Computed values

crystal & system & theory & remark & Fermi level, counted upwards from the conduction band minimum, at which the ion takes two electrons and parts into a neutral O vacancy and a distant ion (charge +1) [eV] \\
\hline
single Cl-for-O substitution in amorphous-phase InGaZnO₄ & O site, original bond lengths 1.92 Å (Ga) and 1.94, 1.99, 2.06 Å (Zn) & HSE06 (relaxed in HSE06) & a learned potential made the glass; not checked against measurements; one site in one model & 0.97 \\